Calculated properties

compound; symmetry; case; theory; share of the lattice thermal conductivity that is tunnelling between modes at 300 K by the Boltzmann equation in a learned potential [%]; share of the heat-carrying phonons' scattering that is by four-phonon collisions at 300 K by the Boltzmann equation in a learned potential [%]; free path beyond which half of the heat is carried at 300 K by the Boltzmann equation in a learned potential [nm]; lattice thermal conductivity along a at 300 K by the Boltzmann equation in a learned potential [W/(m K)]; lattice thermal conductivity along b at 300 K by the Boltzmann equation in a learned potential [W/(m K)]; lattice thermal conductivity along c at 300 K by the Boltzmann equation in a learned potential [W/(m K)]
TaCu3Po4; Fmm2, #42; temperature: 300; Boltzmann equation in PET-MAD, on a structure that the potential relaxed and DFT didn't; 4.04; 16.1; 32.7; 1.32; 1.65; 1.02